1. an extra Nb atom in amorphous Si3N4, charge +2, mean over cells' lowest sites: r²SCAN (remark: this method missed its lab check; a learned potential made the glass; the guest binds to a flaw of the glass in some cells) nearest-neighbour distance from Nb 2.02 Å